First-principles data

[DD-RSH-CAM] cubic Dy2O3, Pd on Dy's site, on the 8a site with 6 O neighbours at a mean 2.28 Å (remark: a charge may not be stable): ZPL of the conduction-band-to-defect transition (initial charge state 0) = 3.65 eV, lattice relaxation energy for electron capture by the 0 charge state = 1.62 eV, mean phonon energy Eph for capture of an electron by the 0 charge state = 66 meV, HR factor S, lower limit (e⁻ capture, charge state 0) = 24.7, classical barrier for nonradiative electron capture in the 0 charge state = 0.63 eV, luminescence band maximum for radiative capture of an electron by the defect with charge 0 = 2.03 eV
[HSE06 hybrid DFT] Al4AsSb3 (P-43m), Mn_i, an ordered alloy (remark: a lower state may be missing; a less sure level; this method missed its lab check on levels): 0–0 transition energy for hole capture starting from charge state +1 = 0.94 eV, reorganization energy for hole capture by the q = +1 defect = 0.13 eV, mean phonon energy ħω for hole capture at q = +1 = 34 meV, lower bound on the electron–phonon coupling strength (Huang–Rhys S) for hole capture at defect charge +1 = 3.8, classical activation energy for non-radiative capture of a hole by the defect with charge +1 = 1.24 eV, PL peak position for radiative hole capture by the +1 charge state = 0.81 eV
[DD-RSH-CAM] Ge4S3Se (P-1), In_Ge, an ordered alloy, on the 2i site with 3 S neighbours at a mean 2.44 Å (remark: a charge may not be stable; this method missed its lab check on levels): ZPL of the conduction-band-to-defect transition (initial charge state 0) = 0.94 eV, lattice relaxation energy for electron capture by the 0 charge state = 0.27 eV, mean phonon energy Eph for capture of an electron by the 0 charge state = 27 meV, HR factor S, lower limit (e⁻ capture, charge state 0) = 9.9, classical barrier for nonradiative electron capture in the 0 charge state = 0.42 eV, luminescence band maximum for radiative capture of an electron by the defect with charge 0 = 0.67 eV
[DD-RSH-CAM] 2H-MoTe2, Ta_i (remark: a lower state may be missing; not converged with the cell's size; this method missed its lab check on levels): 0–0 transition energy for hole capture starting from charge state -1 = 0.69 eV, reorganization energy for hole capture by the q = -1 defect = 0.06 eV, PL peak position for radiative hole capture by the -1 charge state = 0.63 eV, luminescence band width at 300 K for capture of a hole by the defect with charge -1 = 0.13 eV
[r2SCAN+rVV10 with HSE06 band edges + a polaron self-interaction correction] CdMg3Te4 (P-43m), Li_Mg, an ordered alloy (remark: a charge may not be stable; this method missed its lab check on levels): ZPL of the conduction-band-to-defect transition (initial charge state 0) = 2.18 eV, lattice relaxation energy for electron capture by the 0 charge state = 0.55 eV, mean phonon energy Eph for capture of an electron by the 0 charge state = 22 meV, HR factor S, lower limit (e⁻ capture, charge state 0) = 25.6, classical barrier for nonradiative electron capture in the 0 charge state = 1.20 eV, emission linewidth at 300 K for electron capture by the 0 charge state = 0.41 eV
[r2SCAN+rVV10 with HSE06 band edges] Ge4SSe3 (P-1), Mg_i, an ordered alloy (remark: a lower state may be missing; the guest may have taken a host atom's site): ZPL of the conduction-band-to-defect transition (initial charge state +1) = 0.77 eV, lattice relaxation energy for electron capture by the +1 charge state = 0.31 eV, mean phonon energy Eph for capture of an electron by the +1 charge state = 16 meV, HR factor S, lower limit (e⁻ capture, charge state +1) = 19.0, classical barrier for nonradiative electron capture in the +1 charge state = 0.17 eV, emission linewidth at 300 K for electron capture by the +1 charge state = 0.30 eV
[HSE06 hybrid DFT] rhombohedral BaO3Ti, vanadium at the titanium position (remark: this method missed its lab check on levels): 0–0 transition energy for hole capture starting from charge state 0 = 2.27 eV, reorganization energy for hole capture by the q = 0 defect = 1.24 eV, mean phonon energy ħω for hole capture at q = 0 = 70 meV, lower bound on the electron–phonon coupling strength (Huang–Rhys S) for hole capture at defect charge 0 = 17.6, classical activation energy for non-radiative capture of a hole by the defect with charge 0 = 0.21 eV, PL peak position for radiative hole capture by the 0 charge state = 1.03 eV
[r2SCAN+rVV10 with HSE06 band edges] stibnite Sb2S3 (Pnma), Te on S's site, on the 4c site with 3 Sb neighbours at a mean 2.63 Å: 0–0 transition energy for hole capture starting from charge state +1 = 0.96 eV
[r2SCAN with HSE06 band edges] AlInP2 (P-4m2), Nb_Al: ZPL of the conduction-band-to-defect transition (initial charge state +1) = 1.39 eV, lattice relaxation energy for electron capture by the +1 charge state = 0.13 eV, mean phonon energy Eph for capture of an electron by the +1 charge state = 35 meV, HR factor S, lower limit (e⁻ capture, charge state +1) = 3.9, classical barrier for nonradiative electron capture in the +1 charge state = 2.91 eV, emission linewidth at 300 K for electron capture by the +1 charge state = 0.21 eV
[DD-RSH-CAM] zinc-blende GaP (F-43m), Bi_P: ZPL of the conduction-band-to-defect transition (initial charge state +1) = 2.07 eV, lattice relaxation energy for electron capture by the +1 charge state = 0.20 eV, mean phonon energy Eph for capture of an electron by the +1 charge state = 33 meV, HR factor S, lower limit (e⁻ capture, charge state +1) = 5.9, classical barrier for nonradiative electron capture in the +1 charge state = 4.48 eV, luminescence band maximum for radiative capture of an electron by the defect with charge +1 = 1.87 eV
[DD-RSH-CAM] cubic AsB, Au_i (remark: a lower state may be missing; a charge may not be stable; this method missed its lab check on levels): 0–0 transition energy for hole capture starting from charge state 0 = 1.35 eV
[HSE06 hybrid DFT] Al3As4In (P-43m), C_Al, an ordered alloy (remark: this method missed its lab check on levels): 0–0 transition energy for hole capture starting from charge state 0 = 1.38 eV, reorganization energy for hole capture by the q = 0 defect = 0.19 eV, mean phonon energy ħω for hole capture at q = 0 = 31 meV, lower bound on the electron–phonon coupling strength (Huang–Rhys S) for hole capture at defect charge 0 = 6.2, classical activation energy for non-radiative capture of a hole by the defect with charge 0 = 1.82 eV, PL peak position for radiative hole capture by the 0 charge state = 1.18 eV